a 3-layer stack of H-MoTe2 in AbA BcB AbA stacking (notation starts at the bottom, capitals mark anions, charge added by symmetric dual gating, carriers thermalized at 300 K, structure kept fixed, step is the potential change from the lower vacuum to the upper, each extrapolated to the plane centered between the outermost atoms) was studied in rev-vdW-DF2 with spin-orbit coupling (remark: the same calculation in r2SCAN+rVV10 missed its lab check), where its electrostatic potential step Δφ at a 2D electron density of 3×10¹³ cm⁻² equals 0.0 mV.